Calculated properties

Formula; Space group; System; Theory; Ionization energy [eV]
Cs2KIrF6 (110) surface; Fm-3m; 9.6 Å thick; optPBE-vdW; 3.93